Calculated properties

HSE06 hybrid DFT predicts that V_P near the HfO<sub>2</sub>/InP(001) interface with In termination (2.0 Å into the InP from interface 2, the lower cation-terminated (001) face of InP against HfO2, at a site bonded to 4 In) (remark: one site in one model; includes a wider rearrangement of the stack; this method missed its lab check) has a Fermi level position above the InP VBM where the stable charge state changes between +1 and 0 of 1.15 eV, a trap level (+1/0) below E<sub>C</sub> of InP of 0.17 eV, a thermodynamic transition level ε(+1/0) relative to the valence band maximum of amorphous HfO<sub>2</sub> of 2.69 eV, an E<sub>c</sub> − E(+1/0), amorphous HfO<sub>2</sub> of 2.87 eV, a Fermi level position above the InP VBM where the stable charge state changes between 0 and -1 of 1.18 eV and a trap level (0/-1) below E<sub>C</sub> of InP of 0.14 eV.
HSE06 hybrid DFT gives an In vacancy near the Al<sub>2</sub>O<sub>3</sub>/InP(001) interface with In termination (depth 6.5 Å into InP from interface 1 (top cation-terminated InP(001)/Al<sub>2</sub>O<sub>3</sub> interface), bonded to 4 P) (remark: one site in one model; a metastable level; the defect moves or rebonds away from this site; this method missed its lab check) a Fermi level position above the InP VBM where the stable charge state changes between -1 and -2 of 0.97 eV, a trap level (-1/-2) below E<sub>C</sub> of InP of 0.36 eV, a thermodynamic transition level ε(-1/-2) relative to the valence band maximum of amorphous Al<sub>2</sub>O<sub>3</sub> of 2.74 eV and an E<sub>c</sub> − E(-1/-2), amorphous Al<sub>2</sub>O<sub>3</sub> of 2.70 eV.